Within PBE0@PBE, a sheet of 3R-WS2 in R3m (3 layers) (remark: doubtful) is found to have an electron affinity of 3.28 eV.
Within DFT-PBE, a (010) slab of In5GaAs6 (indium gallium arsenide) in Cm (film thickness 19.5 Å) is found to have an electron affinity of 4.52 eV.
InGaPAs (11-20) in R3m (film thickness 4.1 Å) was studied in revPBE+D3(BJ), where its electron affinity equals 3.49 eV.
Within DFT-PBEsol, ordered In0.6Al0.4P (11-20) in R3m (film thickness 4.0 Å) is found to have an electron affinity of 3.75 eV.